{"formula": "BaSn(PO4)2", "sg": "P-3", "xc": "DFT-r2SCAN", "C15 [GPa]": -2.2}
{"formula": "Sr₂In₁₇", "sg": "R3̄m, rhombohedral", "xc": "DFT-r2SCAN", "Vzz(Sr) [×10²¹ V/m²]": -0.31, "strontium electric field gradient (EFG) asymmetry parameter": 0.00, "absolute value of the nuclear quadrupole coupling constant of strontium [MHz]": 2.32, "highest pure quadrupole resonance frequency of strontium [MHz]": 0.387}